Calculated properties

PdO2 [Pnnm] was studied in DFT-HSE06, where its computed band gap equals 1.5 eV. Within DFT-HSE06, NaGdGe38Se32S8 [P1] is found to have a computed band gap of 1.7 eV. Within DFT-HSE06, LuZnAsO [P4/nmm] is found to have a computed band gap of 1.7 eV. Within DFT-r2SCAN, Sc4Mg11Si [P21/m] is found to have a computed band gap of 0.0 eV.